{"formula": "regular Hf-O bond near the interface of HfO₂ on GaN(0001)", "case": "1.4 Å into the amorphous HfO2 from interface 1, the Ga face, (0001), of GaN against HfO2, total charge 0, reaction: among the atoms of Hf-O + H2, a step that breaks H-H and forms O-H, Hf-H and Hf-H", "xc": "r2SCAN", "remark": "one path at one site in one model; a more direct path may be much lower; not checked against measurements", "apparent reaction barrier measured from the isolated neutral site and gaseous H₂ [eV]": 2.14}
{"formula": "amorphous ternary oxide containing indium and gallium in a mole ratio of 1 to 5", "case": "O atom (bonded to 3 Ga at 1.84 to 1.95 Å) (the lower in coupling of 2 such), non-defective cell, melt-quench realization 7", "xc": "HSE06 on r2SCAN geometries", "remark": "such values missed their lab check; a learned potential made the glass", "¹⁷O C_Q [MHz]": 5.26}
{"formula": "Si(100)-(2×1) with one OH and one H on each dimer, all OH on the same side of the dimer row", "case": "etch step (*Si)2(*SiH)Si(OH) + HF(g) + HF(g) → (*Si)2(*SiH)SiF + HF(g) + H2O(g) (HF replacing OH, with a second HF as the proton's relay), 1.18 nm^2 surface supercell", "xc": "HSE06-D3(BJ)//r2SCAN+rVV10", "remark": "not checked against measurements; the surface is metastable, as it has a lower form", "co-adsorption energy of both molecules before reaction (negative if bound) [eV]": -1.37}
{"formula": "reaction TiCpCl2* → TiCl2* + (Cp)* on Si/Ti-terminated C54-TiSi2(131) (axes a < b < c)", "xc": "harmonic transition-state theory on r2SCAN+rVV10//rev-vdW-DF2", "remark": "the same calculation in rev-vdW-DF2 missed its lab check on barriers; the barrier may be too low, as DFT didn't follow the whole path; a much lower path may exist; DFT didn't follow the whole path", "log10 of the forward rate constant in s⁻¹ at 200 °C": -0.4, "log10 of the forward rate constant in s⁻¹ at 300 °C": 2.0, "log10 of the forward rate constant in s⁻¹ at 400 °C": 3.7, "base-10 logarithm of the per-site reverse rate constant in s⁻¹ at 300 °C and unit coverages": 0.3}
{"formula": "C3≡Si• dangling bond near the SiO₂/4H-SiC(112̄0) interface", "case": "0.8 Å into the 4H-SiC from interface 2, total charge -1, reaction: Si-H → H in one of that atom's back bonds", "xc": "HISS", "remark": "one path at one site in one model; the same calculation in HSE06 missed its lab check", "reverse reaction barrier [eV]": 0.26}
{"formula": "As on the Ga site near the interface of Al₂O₃ on As-terminated GaAs(001)", "case": "2.5 Å from interface 2 on the GaAs side, lower As-terminated GaAs (001) abutting Al₂O₃, 4×As coordination", "xc": "HSE06", "remark": "one site in one model; this method missed its lab check", "energy of the +2/0 transition level relative to the valence-band edge of GaAs [eV]": 0.12, "E_c − E(+2/0), GaAs [eV]": 1.13, "E_t − E_v (+2/0), a-Al₂O₃ [eV]": 3.78, "E_CBM(a-Al₂O₃) − ε(+2/0) [eV]": 1.66}
{"formula": "isolated NO molecule on unsupported graphene with a V_6 pore (one hexagon removed) terminated by 6 H atoms, one per edge atom", "case": "chemisorbed", "xc": "r2SCAN+rVV10", "remark": "bonds of the sheet break open; the molecule pulls one of the sheet's atoms from its place; one such state, which may not be the lowest", "center-of-mass distance from the midplane of the sheet [Å]": 0.51, "COM-to-defect-center distance projected onto the sheet plane [Å]": 1.49, "angle between the line from the molecule's N to its O and the normal that points away from the sheet [degrees]": 78, "Bader charge of the molecule [e]": -1.32, "shortest interatomic distance between the molecule's nitrogen and the sheet's carbon [Å]": 1.42, "shortest interatomic distance between the molecule's nitrogen and the sheet's hydrogen [Å]": 1.03}
{"formula": "bixbyite indium oxide", "case": "substitutional tin on the indium site paired with substitutional magnesium on the indium site, lowest formation energy configuration for each q", "xc": "DD-r2SCAN", "remark": "the supercell may bias an open shell's anisotropy; not checked against measurements", "minimum dE_f/dε over defect orientations for biaxial tensile strain in the (001) plane, q = +1, E_F at the VBM [meV/%]": 43, "maximum dE_f/dε over defect orientations for biaxial tensile strain in the (001) plane, q = +1, E_F at the VBM [meV/%]": 97, "strain derivative of the defect formation energy for uniaxial stress along [110] (tensile strain positive), charge state +1, E_F at the VBM, minimum over defect orientations [meV/%]": -4, "maximum strain derivative of the defect formation energy over orientations, uniaxial tension along [110], charge state +1, Fermi level at the VBM [meV/%]": 55}
{"formula": "wurtzite gallium nitride", "sg": "P6₃mc, no. 186", "case": "substitutional manganese on the gallium site paired with substitutional beryllium on the gallium site, charge +1, spin 1, about Cs symmetry, nucleus: Ga with 4 N at 1.92 to 2.02 Å, 3.16 Å from the atom with the most spin, mean of 2 alike", "xc": "HSE06", "remark": "the isotropic part lacks core polarization", "A_iso(⁶⁹Ga) [MHz]": 36.1, "axial hyperfine coupling constant b of ⁶⁹Ga (with A∥ = a + 2b) [MHz]": 1.94}
{"formula": "c-boron nitride", "case": "boron self-interstitial, M_tot = 1 μ_B at q = 0, M_tot = 0 μ_B at q = -1", "xc": "HSE06", "remark": "such barriers missed their lab check, and real ones can be far lower", "classical electron trapping barrier from configuration-coordinate potential energy curves, defect charge 0 before capture [eV]": 0.36, "Marcus barrier for electron capture in charge state 0 [eV]": 0.33}
{"formula": "reactant-complex minimum on the gas-phase potential energy surface for the silylation ReCl₅ + SiHCl₃ → Re(SiCl₃)Cl₄ + HCl", "case": "on the triplet surface", "xc": "PW6B95-D3(BJ)//ωB97X-D3(BJ)", "remark": "not checked against measurements; strong spin-orbit coupling is left out", "H(298 K) − ΣH(free reactants, 298 K) [kJ mol⁻¹]": -14.6}
{"formula": "RhSi", "sg": "Pnma", "case": "Al migration by the interstitial mechanism, axes b < a < c", "xc": "RPBE on r2SCAN geometries", "remark": "not checked against measurements", "migration energy along [010] [eV]": 0.27, "barrier to migration parallel to the (100) plane [eV]": 0.57, "E_m (3D) [eV]": 1.41, "solution energy at the highest saddle point, relative to bulk Al [eV]": 2.08, "energy cost of the true interstitial over the most stable form, where it replaces a host atom on its site [eV]": 0.09, "interstitial migration energy E_m along a path that never takes a substitutional site [eV]": 1.88}
{"formula": "hydroxylated alpha-Al₂O₃ (0001) carrying 15.3 × 10¹⁴ bridging OH/cm²", "case": "band of the twist of CH2 bonded to two C (the lower in wavenumber of 2 such; one mode per cell) at the reacting site after the step Ru(chd)(CO)3 → Ru(chd)(CO)2* + CO (chd = 1,3-cyclohexadiene), supercell cross-section 1.4 nm²", "xc": "PBEsol", "remark": "such values missed their lab check in r2SCAN+rVV10; the product may have lower forms", "band position (harmonic approximation) [cm⁻¹]": 1157}
{"formula": "amorphous ternary oxide containing indium and zinc in a mole ratio of 1 to 1", "case": "In atom (bonded to 5 O; 3.02 Å from the defect) at interstitial H (charge +1; as a hydroxyl; nearest metals Zn at 2.5 Å, Zn at 2.5 Å, In at 2.7 Å, In at 3.0 Å and In at 3.0 Å)", "xc": "r2SCAN", "remark": "such values missed their lab check, which had only other elements; a learned potential made the glass", "¹¹⁵In NQCC (C_Q) [MHz]": 153, "electric field gradient asymmetry parameter": 0.69}
{"formula": "gaseous Ir(SiH3)(CO)2", "case": "name: dicarbonyl(silyl)iridium", "xc": "binary-encounter-Bethe (BEB) theory on G0W0 levels//ωB97X-D3(BJ)", "remark": "not checked against measurements", "⟨σ_ion v⟩ for Maxwellian electrons at kT_e = 2 eV [m³/s]": 8e-16, "⟨σ_ion v⟩ for Maxwellian electrons at kT_e = 3 eV [m³/s]": 5.3e-15, "⟨σ_ion v⟩ for Maxwellian electrons at kT_e = 5 eV [m³/s]": 2.9e-14, "⟨σ_ion v⟩ for Maxwellian electrons at kT_e = 10 eV [m³/s]": 1.4e-13}
{"formula": "monoclinic zirconia", "case": "substitutional molybdenum on the zirconium site, lowest formation energy configuration for each q", "xc": "r2SCAN", "remark": "not checked against measurements", "relaxation volume of the defect with charge 0 [Å3]": -3.4}